L12 NbZn3 (Pm-3m) | MACE-MPA-0 (machine-learned potential) | formation energy -0.17 eV/atom
manganese phosphorus triselenide (MnPSe3), free-standing 2D crystal | SevenNet-0 (machine-learned potential) | formation energy -0.28 eV/atom
Pb2SnNbO6 (P4/mmm, tetragonal) | DFT (PBE) (remark: doubtful: it includes the strain energy of another functional's geometry) | formation energy -1.53 eV/atom
ordered AlTe0.5S0.5 (Fmmm, orthorhombic) | PET-MAD-S 1.6 (machine-learned potential) | formation energy -0.40 eV/atom
HfTi3CN (Amm2, orthorhombic) | DFT (PBEsol) | formation energy -1.07 eV/atom
ordered PbS0.5Se0.25Te0.25 (Pm, monoclinic) | MACE-MPA-0 (machine-learned potential) (remark: doubtful: it includes the strain energy of another functional's geometry) | formation energy -0.49 eV/atom
NaSbVO4 (P4322, tetragonal) | PBE+U | formation energy -1.96 eV/atom
HfZrTiN3 (P3m1, trigonal) | LAK (remark: doubtful: it includes the strain energy of another functional's geometry) | formation energy -1.78 eV/atom
α-cristobalite silica | DFT (PBEsol) | formation energy -2.77 eV/atom [experimental value: formation enthalpy = -909.5 kJ/mol (α-cristobalite, 298 K)]
Ti2CuNiAl8 (P4/mmm, tetragonal) | SevenNet-l3i5 (machine-learned potential) | formation energy -0.23 eV/atom
CuInCl4 (P2/m, monoclinic) | PBE+D3(BJ) | formation energy -0.91 eV/atom
EuCu5Sn (P63/mmc, hexagonal) | PBE+U | formation energy -0.16 eV/atom
TaMo3N4 (P2/m, monoclinic) | revTPSS (remark: doubtful: it includes the strain energy of another functional's geometry) | formation energy -0.60 eV/atom
MgSn2GeO4 (Cm) | r²SCAN+rVV10 (remark: doubtful: it includes the strain energy of another functional's geometry) | formation energy -1.55 eV/atom
Pb2Cd2Se2TeS (P4/mmm) | PET-MAD-S 1.6 (machine-learned potential) | formation energy -0.54 eV/atom
LaCeCu2Sn2 (P-3m1, trigonal) | PBE+D3 (remark: doubtful: it includes the strain energy of another functional's geometry) | formation energy -0.48 eV/atom
RuNbN2 (I41/amd, tetragonal) | DFT-LDA (remark: doubtful: it includes the strain energy of another functional's geometry) | formation energy -0.51 eV/atom
Ir2Au2Ga3Sn3 (Pm, monoclinic) | DFT (PBE) (remark: doubtful: it includes the strain energy of another functional's geometry) | formation energy -0.09 eV/atom
YInN2 (Cmmm, orthorhombic) | PET-OMat-S (machine-learned potential) | formation energy -0.76 eV/atom
ordered In0.5Ga0.5Se (R3m, rhombohedral) | PBEsol+D3(BJ) | formation energy -0.46 eV/atom
Ga2AlP2Sb (P3m1, trigonal) | PBE+D3(BJ) | formation energy -0.29 eV/atom
GaAlP2 (P-4m2) | DFT (PBEsol) | formation energy -0.49 eV/atom
PbSnSbF (Amm2, orthorhombic) | PET-MAD-S 1.6 (machine-learned potential) (remark: doubtful: it includes the strain energy of another functional's geometry) | formation energy -0.60 eV/atom
Ru5GeSi2 (P2/m) | RPBE (remark: doubtful: it includes the strain energy of another functional's geometry) | formation energy -0.31 eV/atom
Ba2LaVO6 (I4/m, tetragonal) | DFT (PBE) | formation energy -2.96 eV/atom
Rb2Mn4O9 (P42/m, tetragonal) | PBE+U | formation energy -1.64 eV/atom
CrFeGe (P-62m, hexagonal) | PBE+rVV10L (remark: doubtful: it includes the strain energy of another functional's geometry) | formation energy 0.05 eV/atom
GaAlNP (Pmm2, orthorhombic) | DFT (PBEsol) | formation energy -0.52 eV/atom
PbTa4C4Sn (P3m1, trigonal) | r2SCAN meta-GGA | formation energy 0.08 eV/atom
NiAs-type niobium monosulfide (P63/mmc, hexagonal) | SCAN | formation energy -1.00 eV/atom
Pt2Ni2SiGe3 (Pm) | DFT (PBEsol) | formation energy -0.49 eV/atom
AsPN2F4 (Cm, monoclinic) | PBE+D3(BJ) | formation energy -1.28 eV/atom